Formula, Symmetry, Theory, Result
trigonal CsTlPaCl6, "P-31c, No. 163", r2SCAN+rVV10, main component Vzz of the EFG tensor at Cl 3.73 ×10²¹ V/m²; Cl quadrupolar asymmetry parameter ηQ 0.55; unsigned quadrupole coupling constant (QCC) of Cl 7.37 MHz; maximum chlorine nuclear quadrupole resonance (NQR) frequency 3.87 MHz
triclinic C12H20AuN3Se, "P-1, No. 2", r2SCAN+rVV10, main component Vzz of the EFG tensor at Se 55.7 ×10²¹ V/m²; Se quadrupolar asymmetry parameter ηQ 0.57
hexagonal KSn2, "P6_3/mmc, No. 194", r²SCAN, main component Vzz of the EFG tensor at K -0.11 ×10²¹ V/m²; K quadrupolar asymmetry parameter ηQ 0.00; unsigned quadrupole coupling constant (QCC) of K 0.167 MHz; maximum potassium nuclear quadrupole resonance (NQR) frequency 0.083 MHz
ZnGaAl2, P4/mmm, r²SCAN, main component Vzz of the EFG tensor at Zn -1.31 ×10²¹ V/m²; Zn quadrupolar asymmetry parameter ηQ 0.00; unsigned quadrupole coupling constant (QCC) of Zn 3.86 MHz; maximum zinc nuclear quadrupole resonance (NQR) frequency 1.16 MHz; main component Vzz of the EFG tensor at Ga -1.97 ×10²¹ V/m²; Ga quadrupolar asymmetry parameter ηQ 0.00
tetragonal VRhAl5, "P4/mmm, No. 123", r²SCAN, main component Vzz of the EFG tensor at V 0.25 ×10²¹ V/m²; V quadrupolar asymmetry parameter ηQ 0.00; unsigned quadrupole coupling constant (QCC) of V 0.314 MHz; maximum vanadium nuclear quadrupole resonance (NQR) frequency 0.067 MHz; main component Vzz of the EFG tensor at Rh 1.45 ×10²¹ V/m²; Rh quadrupolar asymmetry parameter ηQ 0.00
tetragonal LaPt2AuSi, "P4/nmm, No. 129", r²SCAN, main component Vzz of the EFG tensor at La 3.02 ×10²¹ V/m²; La quadrupolar asymmetry parameter ηQ 0.00; unsigned quadrupole coupling constant (QCC) of La 15.0 MHz; maximum lanthanum nuclear quadrupole resonance (NQR) frequency 3.22 MHz; main component Vzz of the EFG tensor at Si -1.60 ×10²¹ V/m²; Si quadrupolar asymmetry parameter ηQ 0.00
orthorhombic Nb3Ru4Sn, "Pmma, No. 51", r²SCAN, main component Vzz of the EFG tensor at Sn -2.79 ×10²¹ V/m²; Sn quadrupolar asymmetry parameter ηQ 0.85
tetragonal Np(IO3)4, "P4_2/n, No. 86", r2SCAN+rVV10, main component Vzz of the EFG tensor at I -54.4 ×10²¹ V/m²; I quadrupolar asymmetry parameter ηQ 0.27; unsigned quadrupole coupling constant (QCC) of I 905 MHz; maximum iodine nuclear quadrupole resonance (NQR) frequency 267 MHz